Calculated properties

C at the coincidence interface of Cu(111) with W(110) (one solute atom per 1.11 nm², matched at 10:8 surface cells, rotated by 5.3°, W strained by -0.3% and -2.3%) was studied in RPBE (remark: the same calculation in r2SCAN missed its lab check; an idealized interface, with no sites tried inside the W; the conductor would break within itself first), where its Rice-Wang embrittlement energy per solute atom, signed negative for embrittlers and positive for cohesion enhancers, solute ending up on the W fracture surface equals -0.87 eV. Within RPBE//rev-vdW-DF2, HI* → H* + I* on CH2CHCH2-precovered Mo(110) (2.7 CH2CHCH2/nm²) (1.12 nm² cell) (remark: the clean surface was searched harder than the layer; the clean surface's value is doubtful) is found to have a difference in gas-referenced transition-state energy between the covered and clean surfaces (covered − clean) of 0.53 eV. the gas-phase NiCl2 + AlH(CH3)2 ligand-exchange product complex before dissociation into NiHCl and Al(CH3)2Cl (triplet) was studied in r2SCAN-D4//ωB97X-D3(BJ) (remark: not checked against measurements), where its H − H(separated reactants) at 298 K equals -173.7 kJ/mol. Within optB86b-vdW on r2SCAN geometries, Sc on the Al site (Sc_Al) in TiAl3 in I4/mmm, no. 139 (the lowest of the inequivalent sites) (remark: not checked against measurements) is found to have a Sc impurity formation energy, referenced to bulk Sc and bulk Al of 0.45 eV. Within rev-vdW-DF2, the reaction Ru(dmbd)(CO)3* → Ru(dmbd)(CO)2* + CO* on Al-terminated RuAl(100) precovered with 4.3 C2H5 per nm² (1.61 nm² cell, dmbd: 2,3-dimethylbutadiene) (remark: this method missed its lab check on clean surfaces' barriers; the saddle has no imaginary mode on a rigid slab) is found to have an ETS − EIS, with the adsorbed reactant as initial state of 1.10 eV and a saddle-point energy with respect to the gaseous reactant of 0.54 eV. Within CCSD(T)//ωB97X-D3(BJ), the gas-phase proton-transfer reaction GaH2(CH3) + H2 → GaH3 + CH4 (remark: the same calculation in ωB97M-V missed its lab check on activation energies; its basis overbinds saddles with such heavy atoms, so the barrier is probably too low) is found to have an enthalpy of activation at 298 K (singlet pathway, from separated reactants) of 132.3 kJ/mol. Within G0W0@ωB97X-D3(BJ)//ωB97X-D3(BJ), gaseous Ir(hfac)(CO)2 (name: dicarbonyl(hexafluoroacetylacetonato)iridium) (remark: not checked against measurements) is found to have a binding energy of occupied level 25 counted down from the HOMO, degenerate levels counted once of 19.5 eV, a binding energy of occupied level 26 counted down from the HOMO, degenerate levels counted once of 20.3 eV, a binding energy of occupied level 27 counted down from the HOMO, degenerate levels counted once of 20.7 eV, a binding energy of occupied level 28 counted down from the HOMO, degenerate levels counted once of 21.4 eV, a binding energy of occupied level 29 counted down from the HOMO, degenerate levels counted once of 22.5 eV and a binding energy of occupied level 30 counted down from the HOMO, degenerate levels counted once of 24.1 eV. Within ωB97M-V//ωB97X-D3(BJ), the post-reactive complex in the gas-phase reaction of RhCl2I with HI to give RhClI2 and HCl (triplet) (remark: not checked against measurements) is found to have a H − H(separated reactants) at 298 K of -80.1 kJ/mol. Ge on Zr's site next to Hf on Zr's site in monoclinic ZrO2 in P21/c (charge -1, spin 1/2, about C1 symmetry, nucleus: Zr with 7 O at 2.04 to 2.28 Å, 3.65 Å from the atom with the most spin) was studied in DD-PBE0 on HSE06 geometries (remark: this charge is never the stable one; the isotropic part is numerically unsure by about 3 MHz; the isotropic part lacks core polarization), where its a_iso(⁹¹Zr) equals -7.17 MHz. Within r2SCAN+rVV10 + transition-state theory with a kT/h prefactor, a regular La-O bond near the interface of amorphous La2O3 on amorphous HfO2 (0.9 Å into the amorphous HfO2 from interface 1, total charge 0, reaction: La-O + H2 → La-H + H-O) (remark: one path at one site in one model; the H2 is bound to the site; not checked against measurements) is found to have a base-10 logarithm of the zero-point-corrected forward rate in s⁻¹ at 125 °C of 7.5, a base-10 logarithm of the zero-point-corrected forward rate in s⁻¹ at 400 °C of 9.9, a log10 of the reverse-reaction rate per second with zero-point vibrational energy correction, 125 °C of 10.2 and a log10 of the reverse-reaction rate per second with zero-point vibrational energy correction, 400 °C of 11.5. Within DFT (r2SCAN), an O atom (bonded to 3 In and 1 Zn; 3.69 Å from the defect) at interstitial H (charge -1; as H on metal; nearest metals In at 1.8 Å, In at 2.1 Å, In at 2.4 Å, Zn at 3.0 Å and Zn at 3.1 Å) in a-In-Zn-O (cation ratio In:Zn = 2:1) (remark: not checked against measurements; a learned potential made the glass; usually not the lowest form at this charge; without the cell's charged background, about 0.2 eV higher per unit of positive charge; with the core hole its sign may differ) is found to have an initial-state oxygen 1s core-electron binding energy minus its mean value in the film without defects of -0.73 eV and an initial-state O 1s core-level shift (CLS) from the same atom's binding energy in the pristine structure of -0.12 eV. Within RPBE//r2SCAN+rVV10, O adsorbed on clean Ag(111), coverage 10.4 nm⁻² (0.86 nm² cell) (remark: a rebuilt layer, which a real surface needn't reach; r2SCAN+rVV10 missed its lab check on level shifts) is found to have a Φ of 4.80 eV and a change in work function from the unmodified surface of 0.54 eV. an isolated slab with 6 metal-atom layers built from bulk antipolar Pbca ZrO2 in the (001) orientation (indexed on a 10.1 × 5.3 × 5.1 Å cell, bare, doped with 1 Si for Zr per 53 Å² cell, dopants in the middle layers) was studied in one-shot HSE06 on r2SCAN+rVV10 orbitals and geometries (remark: not checked against measurements), where its E_sol (α-cristobalite in, m-ZrO2 out) equals 2.221 eV per Si. Within LC-ωPBE-D3(BJ)/SMD//B3LYP-D4 with no outer waters and a literature proton hydration energy, the aqueous half-reaction [Cu(C5H10NO2S)(H2O)3]⁺ + e⁻ ⇌ [Cu(C5H10NO2S)(H2O)2] + H2O (ligand, in any protonation state: L-methioninate) (remark: the same calculation in ωB97M-V/SMD missed its lab check; the method's mean absolute error on like measurements is 0.44 V) is found to have a standard-state reduction potential referenced to SHE of 0.34 V. O migration by the interstitial mechanism in zinc-blende CdTe in F-43m (path: the lowest for long-range travel, charge 0) was studied in hybrid DFT (HSE06) (remark: a rival form or path lies close; not checked against measurements), where its activation volume for migration (positive when the barrier increases with pressure) equals -4.6 Å^3, its minimum ∂Em/∂ε_biax over orientations, (001) plane, tensile strain positive equals -12 meV/%, its biaxial strain sensitivity of the activation energy for migration, (001) plane, tension positive, signed maximum over orientations equals 48 meV/%, its (∂Em/∂ε)_min over orientations, uniaxial stress along [110], tension positive equals -6 meV/% and its max. dE_m/dε over orientations (uniaxial stress ∥ [110], tensile ε > 0) equals 32 meV/%. An O atom (bonded to 3 Ga and 1 Zn; 2.87 Å from the defect) at an O vacancy (charge 0; the missing O was bonded to 1 Ga and 2 Zn; nearest metals Ga at 1.5 Å, Zn at 1.6 Å, Zn at 1.7 Å, Zn at 3.5 Å and Zn at 3.6 Å) in amorphous Ga-Zn oxide (Ga:Zn = 1:1) was studied in DFT (r2SCAN) (remark: such values missed their lab check; a learned potential made the glass), where its ¹⁷O quadrupolar coupling constant C_Q equals -3.82 MHz and its quadrupolar asymmetry parameter ηQ equals 0.38. antipolar o-HfO2 (Pbca) with 6.25% of cation sites occupied by Ba and 12.5% by Ta (stress-free, one quasi-random Hf26Ta4Ba2O64 cell) was studied in r2SCAN+rVV10 (remark: not checked against measurements), where its energy above the polar orthorhombic phase (Pca2_1) equals -20.0 meV per formula unit. The reaction Al-O + H2 → Al-H + H-O of one molecule with one Al-O bond in Al2SiO5 with an amorphous structure (at one 1.74 Å bond picked as typical, with the attacked Al bonded to 4 O, and the leaving O to 3 Al at angles of 100° and 129° to the bond) was studied in r2SCAN+rVV10 (remark: a learned potential made the glass; other bonds change too; the attacked bond doesn't fully break; a higher saddle may lie on the way), where its zero-point energy correction to the transition-state energy relative to the free gas and the empty glass equals 0.18 eV. Within HSE06 ΔSCF, an O atom (bonded to 1 Ga at 1.79 Å and 2 Zn at 1.93 to 1.94 Å; 2.5 Å from the defect's centre; 0.5 Å into the amorphous InGa3Zn2O8 from the interface) at an O vacancy with added 2 F (charge 0; 2.4 Å into the amorphous InGa3Zn2O8 from the interface) in a stack of a-HfO2/a-InGa3Zn2O8 stack (remark: atoms' shifts narrowly missed their lab check; one small model of the interface) is found to have an O 1s binding energy shift relative to the average inside the defect-free amorphous InGa3Zn2O8 of -0.60 eV. An I atom (bonded to Si of the surface) of reacted TiI4 (split into I2Ti (on Ni and Si), I (on Si) and I (on Ni)) on clean NiSi(010) (Pnma setting, b the shortest axis) (coverage 0.89 per nm²) was studied in r2SCAN+rVV10 (remark: the thin slab distorts; the surface is metastable, as it has a lower form; other products may be lower), where its length of the I-Si bond to the substrate equals 2.58 Å and its vertical distance above the highest heavy atom of the adsorbate-free surface equals 2.2 Å. Within r2SCAN+rVV10, an Al atom (in C3H7AlO; bonded to O, and to 3 O of the surface) of the adsorbed product of the step O-H* + O-AlMe(OiPr)* → (O)2Al(OiPr)* + CH4 (earlier: AlMe2(OiPr) monomer binds at O-H and loses Me as CH4) on amorphous InGaZnO4 with 6.9 OH per nm² (coverage 0.86 per nm²) (remark: one small patch, and a learned potential made the glass; the surface is metastable, as it has a lower form; the product may have lower forms) is found to have an interatomic distance between bonded Al and O atoms of 1.81 Å, a d_min(Al_ads–O_surf) of 1.75 Å, a longest adsorbate–surface Al–O bond of 1.79 Å and a vertical distance above the highest heavy atom of the adsorbate-free surface of -0.5 Å. Within DFT (r2SCAN), substitutional C on an O site near the amorphous SiO2/amorphous InGaZnO4 interface (6.4 Å into the amorphous InGaZnO4 from interface 2) (remark: one site in one model; one charge is only metastable; the glass itself may hold the carrier; includes a wider rearrangement of the stack; an unsure charge correction; its depth differs with its charge; the same calculation in HSE06 missed its lab check) is found to have a thermodynamic charge-state transition energy (+6/+4) measured from the valence band top of amorphous InGaZnO4 of 1.52 eV. A C atom (in a molecule with no bond to the surface; bonded to 3 H and N; C-N 1.46 Å) of intact adsorbed Sn(NMe2)4 on (101)-oriented α-cristobalite SiO2 with surface concentrations of 2.4 × 10¹⁴ OSi(CH3)3/cm² and 2.4 × 10¹⁴ OH/cm² (coverage 0.61 per nm²) was studied in r2SCAN ΔSCF on r2SCAN+rVV10 geometries (remark: not checked against measurements; one of several forms of this termination; at best metastable, as a reacted form is lower), where its ΔEB(C 1s) vs. gas-phase Sn[N(CH3)2]4 (C bonded to 3 H and N) equals -1.22 eV, its C 1s core-electron binding-energy shift excluding final-state relaxation, relative to C coordinated by 3 H and N in gas-phase Sn(NMe₂)₄ equals -0.29 eV and its final-state (screening) part of the C 1s shift relative to C bonded to 3 H and N in gaseous Sn(NMe2)4 equals -0.93 eV. Within DFT (r2SCAN), S impurity at the (11-22) symmetric tilt boundary with [1-100] tilt axis in hexagonal close-packed Ru (one solute atom per 0.95 nm²) (remark: only its sign was checked against measurements; the host has moments that may be an artifact) is found to have a Δ(2γ_int) per solute atom in the Rice-Wang model, solute in the as-cleaved position (negative = embrittling) of -3.32 eV and a ΔW_sep per unit area, no solute redistribution after cleavage of -0.56 J/m². Within PBE0-D3(BJ)/SMD//B3LYP-D4, the aqueous cleavage of the Ge-O bond of Ge(GeH3)3-OGeH3 (a cluster model of germanium's native oxide) by F⁻ (3 further explicit waters, etchant at 1 mol/L, associative path) (remark: this method missed its lab check; the change with temperature is unreliable; rough, as its top isn't a saddle) is found to have a log₁₀(k_TST/s⁻¹) per bond (80 °C, [etchant] = 1 M) of -1.3. a near-interface Si dangling bond with two O and one Si back-bonds at SiO2 on Si(110) (1.4 Å into the amorphous SiO2 from interface 1, total charge 0, reaction: Si• + NH3 → Si-NH2 + H) was studied in r2SCAN+rVV10 (remark: one path at one site in one model; the bonds that change differ from those named; the released atom ends up bonded, not free; only one step of a longer route, starting from an intermediate; not checked against measurements), where its activation energy of the reverse reaction equals 0.56 eV. A Zn–Be defect pair (Zn_Ga–Be_Ga) in wurtzite GaN in P6_3mc, no. 186 (net spin 1 μB at charge -1 and 0 μB at charge -2) was studied in HISS (remark: the pair isn't bound at some charges), where its generalized coordinate change ΔQ, charge states -1/-2 equals 2.55 amu^½ Å and its maximum atomic displacement between charge states -1 and -2 equals 0.26 Å. Within DFT (r2SCAN), interstitial O near the Si(001)/Si2N2O interface (2.6 Å into the amorphous Si2N2O from interface 2, bonded to 3 Si at charge 0, bonded to 3 Si at charge -2) (remark: one site in one model; shallow levels aren't counted) is found to have a defect charge stable across the Si bandgap of 0.00 e. Within B3LYP-D4/C-PCM, the intermediate in the aqueous oxidation of the Si-Ge bond of Si(OH)-Ge at a corner of a ten-atom cage cut from silicon and capped with H, as on a (111) face, with Si elsewhere (a cluster model of SiGe) by peracetic acid (3 further explicit waters, etchant at 1 mol/L, multistep oxidation; at this point: adduct) is found to have an internuclear distance of the scissile Si–Ge bond to the leaving group of 2.570 Å. the Os adatom on single-layer 1T-HfS2 was studied in r2SCAN+rVV10 (remark: this method missed its lab check on metal adatoms), where its ΔE_ads from the free atom (negative = exothermic) equals -4.958 eV. Within r2SCAN ΔSCF, a Mg–As defect pair (Mg_Si–As_Si) in 4H-SiC (4H polytype, charge -1, on the Si site with 4 C at 1.88 to 1.89 Å, atom: C with 2 Si at 1.83 to 1.84 Å, 1 As at 1.85 Å and 1 Mg at 2.09 Å, 1.8 Å from the defect) (remark: such values missed their lab check) is found to have a ΔEB(C 1s) relative to the same site in the perfect lattice of -0.80 eV, a C 1s binding energy minus its site-averaged value in the defect-free lattice of -0.82 eV, an initial-state component of the carbon 1s XPS chemical shift, referenced to the same crystallographic site in the defect-free host of -0.72 eV and a final-state contribution to the C 1s core-level shift relative to the same site in the perfect crystal of -0.08 eV. Within r2SCAN on rescaled PBEsol geometries, a free-standing 0.79 nm thick (0001) film of Co in P63/mmc (4 atomic layers, with 9.6 N atoms/nm² adsorbed in an ordered layer on the top face) (remark: a lower magnetic state may have been missed) is found to have a DOS(EF) normalised by the number of atoms in the conductor of 0.746 states/(eV atom).